Simulation summary

Task: estimate the DFT (PBE) result for an antimony dopant on a germanium site (SbGe) (3-fold site) in trigonal SnGe₂SeTe₂ (P3m1) (1 out of 8) (remark: doubtful: the k-points may have missed a band edge, or a crossing of bands).
Answer: computed maximum gap around the Fermi energy 0.471 eV

Task: estimate the DFT (PBEsol) result for a germanium dopant on a phosphorus site (GeP) in cubic TiP₂O₇ (Pa-3) (1 out of 8).
Answer: total spin magnetic moment of the cell 1 Bohr magnetons and largest local spin magnetic moment μ_spin 0.055 Bohr magnetons

Task: estimate the DFT (PBEsol) result for zinc-blende SiGe.
Answer: max. Γ phonon freq. (computed cell) 407.2 cm-1 and mixing energy relative to Ge and Si in the Fd-3m structure 13.96 meV atom⁻¹

Q: What does PBE+D3(BJ) give for neutral selenium on the tellurium site (Se_Te) (site 2 of 3) in trigonal V₂SeTe₃ (P3m1) (24-atom simulation cell)?
A: The average outward displacement of the defect's nearest neighbors is -0.060 Å and the largest host-atom relaxation distance is 0.060 Å.

Task: estimate the DFT (PBE) result for a phosphorus dopant on an arsenic site (PAs) in hexagonal Hf₃As₂S₃ (P-62m) (1 out of 6).
Answer: cell parameter a 7.161 Å, c-axis lattice parameter 3.671 Å, mean dopant–neighbour distance over the 6 closest atoms 2.816 Å and volume change per atom -0.967 %

Q: What does r2SCAN+rVV10 give for the trigonal AlInCu₂O₄ (10-10) surface (P-3m1) (d_slab = 8.1 Å)?
A: The electron affinity is 4.20 eV.

Q: What does DFT (PBEsol) give for an iron dopant on a manganese site (FeMn) in rhombohedral MnSe (R-3m) (1 out of 14)?
A: The total spin magnetic moment of the cell is 1 Bohr magnetons and the largest local spin magnetic moment μ_spin is 4.272 Bohr magnetons.

Q: What does r2SCAN+D3(BJ) give for a neutral tellurium vacancy defect (VTe) (site 8 of 8) in monoclinic W₃NbTe₈ (Pm) (24-atom simulation cell)?
A: The density of electronic states g(E) within roughly 0.4 eV on either side of the Fermi level is 0.345 states/eV per atom.

Q: What does HSEsol give for the cubic SnCs₂Cl₆ (111) surface (Fm-3m) (d_slab = 5.8 Å)?
A: The computed band gap is 4.29 eV.
Measurements on bulk SnCs2Cl6 (vacancy-ordered double perovskite, Fm-3m) find a band gap of 3.9 eV.

Q: What does DFT-LDA give for triclinic Ge₂SeS₃ (P1) (remark: doubtful: it includes the strain energy of another functional's geometry)?
A: The formation energy from the elements is -0.35 eV/atom.

Q: What does DFT (PBEsol) give for a neutral Rh vacancy in RhPtO4 (Cmmm) (24-atom cell)?
A: The density of electronic states g(E) within roughly 0.4 eV on either side of the Fermi level is 0.657 states/eV per atom.

Q: What does PBE0@PBE give for the MgO (110) surface (d_slab = 10.4 Å)?
A: The electron affinity is 1.92 eV.
When MgO (Fm-3m) is measured, the electron affinity is 1 eV.

Q: What does DFT (PBEsol) give for hexagonal Cu₂InSb (P-6m2)?
A: The density of electronic states g(E) within roughly 0.2 eV on either side of the Fermi level is 0.319 states/eV per atom and the average vF is 9.761 10⁵ m/s.

Q: What does MS2 give for the rhombohedral GaLiSe₂ (11-20) surface (R3m) (d_slab = 8.1 Å)?
A: The electron affinity is 4.27 eV.

Task: estimate the DFT (r2SCAN) result for a neutral chlorine vacancy defect (VCl) (site 2 of 4) in monoclinic FeKCl₄ (P2₁/c) (24-atom cell, chemical potentials of the pure elements).
Answer: defect formation enthalpy ΔHf 1.68 eV

Task: estimate the DFT (PBEsol) result for AlBN2 (P3m1) (under -2% of biaxial strain in the (0001) plane (on the ordered crystal's own axes)).
Answer: cell parameter a 2.785 Å and c-axis lattice parameter 9.420 Å

Q: What does rev-vdW-DF2 give for a two-dimensional crystal of α-PtO₂ (P-3m1) (4-layer slab)?
A: The ionization potential (IP) is 7.19 eV.

Task: estimate the PET-OMAD-S (machine-learned potential) result for orthorhombic Ru₂GeSi (Pmn2₁).
Answer: minimum optical phonon frequency ω_min at the Γ point (imaginary modes negative) 121.2 cm-1

Task: estimate the DFT (PBEsol) result for a silicon dopant on an arsenic site (SiAs) in rhombohedral Tl₃AsS₃ (R3m) (1 out of 4).
Answer: cell parameter a 9.513 Å, c-axis lattice parameter 6.838 Å, mean dopant–neighbour distance over the 3 closest atoms 2.053 Å and volume change per atom -0.185 %

Q: What does DFT (PBEsol) give for a neutral zinc vacancy defect (VZn) in rhombohedral ZnGaInO₄ (R3m) (28-atom cell, chemical potentials of the pure elements)?
A: The defect formation enthalpy ΔHf is 6.06 eV.

Task: estimate the PET-OMAD-S (machine-learned potential) result for the (110) surface of Si3C2Ge (C2221) (13.6 Å film).
Answer: surface energy γ 1.46 J m-2

Task: estimate the DFT (r2SCAN) result for monoclinic Zr₂Hf₄C₅N (Pm).
Answer: density of electronic states g(E) within roughly 0.4 eV on either side of the Fermi level 0.140 states/eV per atom

Task: estimate the DFT (PBE) result for Hg substituting for In in In2MnFeO6 (P-6m2) (1 in 6) (remark: not the ground state).
Answer: energy of substitution 3.19 eV

Task: estimate the DFT (PBE) result for the (100) surface of Si3GeSn2 (Imm2) (8.3 Å film, hydrogen-capped).
Answer: ionization potential (IP) 4.48 eV

Task: estimate the DFT-LDA result for the wurtzite BeSe (11-20) surface (d_slab = 7.3 Å).
Answer: electron affinity 3.31 eV

Q: What does revPBE+D3(BJ) give for hexagonal AlRbGeO₄ (P6₃)?
A: The computed band gap is 3.93 eV.

Task: estimate the LDA (VWN) result for hexagonal HfSe₂ (P6₃/mmc) (remark: doubtful).
Answer: density of electronic states g(E) within roughly 0.2 eV on either side of the Fermi level 0.187 states/eV per atom

Task: estimate the r2SCAN+rVV10 result for the hexagonal Al₃Lu (0001) surface (P6₃/mmc) (d_slab = 9.2 Å).
Answer: density of electronic states g(E) within roughly 0.2 eV on either side of the Fermi level 0.614 states/eV per atom

Task: estimate the LAK result for the orthorhombic Ga₂SeS (100) surface (Pmn2₁) (d_slab = 9.3 Å).
Answer: computed band gap 1.53 eV

Task: estimate the revPBE result for orthorhombic SnSi₄C₅ (Imm2).
Answer: direction-averaged hole mass mh (harmonic mean) 0.577 mₑ

Task: estimate the DFT (PBEsol) result for the hexagonal CuTi (11-20) surface (P-6m2) (d_slab = 4.1 Å).
Answer: WF 3.71 eV

Task: estimate the DFT (PBE) result for a lead dopant on a silver site (PbAg) in tetragonal InAgS₂ (1 out of 8).
Answer: energy of substitution 0.60 eV